{"compound": "LiYbCd", "space_group": "P-6m2", "method": "r2SCAN", "enthalpy of formation [eV per atom]": -0.24}
{"compound": "LaGa3", "space_group": "I4/mmm", "method": "r2SCAN", "enthalpy of formation [eV per atom]": -0.49}
{"compound": "GaNbO4 (gallium niobium oxide)", "space_group": "Pnc2", "method": "LDA", "remark": "doubtful: it includes the strain energy of another functional's geometry", "enthalpy of formation [eV per atom]": -2.69}
{"compound": "intermetallic CaCoNiPb2", "space_group": "P42/mmc", "method": "MACE-MPA-0 (machine-learned potential)", "enthalpy of formation [eV per atom]": 0.06}